DFT results

- Ag2ZnAsS4 (space group I-4), Ag_{As}^{×}, 32-atom cell: v2-sregTM electronic DOS in a window of about ±0.4 eV centered on the Fermi energy 0.239 states/eV per atom
- Sc2Ir5B2Si (space group P4/mbm), V_{B}^{×}, 40-atom cell: HSE electronic DOS in a window of about ±0.4 eV centered on the Fermi energy 0.168 states/eV per atom
- Pd2Au2Bi (space group P4/mbm): HSE electronic DOS in a window of about ±0.4 eV centered on the Fermi energy 0.348 states/eV per atom
- B2 TiRu, Be_{Ru}, 1 in 16: r²SCAN electronic DOS in a window of about ±0.4 eV centered on the Fermi energy 0.284 states/eV per atom
- ordered Ta0.2Nb1.8C (space group P3m1), Si_{C} (site 5 of 5), 20% Si: HISS electronic DOS in a window of about ±0.4 eV centered on the Fermi energy 0.302 states/eV per atom
- Sc5InAl2 (space group I4/mcm): MS-B86bl electronic DOS in a window of about ±0.4 eV centered on the Fermi energy 0.954 states/eV per atom
- SrSn2 (space group P-3m1): GGA-PBEsol electronic DOS in a window of about ±0.4 eV centered on the Fermi energy 0.143 states/eV per atom
- Ca2Ir4NiP3 (space group P-4m2), Cu substituting for Ir (site 3 of 3), 1 in 12: DFT-LDA electronic DOS in a window of about ±0.4 eV centered on the Fermi energy 0.524 states/eV per atom
- Ca3Mg4 (space group P6_3/m), Ca_{i}^{×}, 28-atom cell: r2SCAN+D3(BJ)-ATM electronic DOS in a window of about ±0.4 eV centered on the Fermi energy 0.707 states/eV per atom
- AuInSn (space group Cm), V_{Au}^{×} (site 1 of 4), 36-atom cell: r²SCAN electronic DOS in a window of about ±0.4 eV centered on the Fermi energy 0.378 states/eV per atom
- Sc2TeSe (space group P63/mmc), I substituting for Te, 1 in 8: HSE electronic DOS in a window of about ±0.4 eV centered on the Fermi energy 0.386 states/eV per atom
- Cr7Ge (space group R-3m), close pair: GGA-PBEsol electronic DOS in a window of about ±0.4 eV centered on the Fermi energy 0.757 states/eV per atom, cell spin magnetic moment 0.000 μB, max. atomic spin moment ms 0.000 μB, pair binding energy (negative = bound) 0.323 eV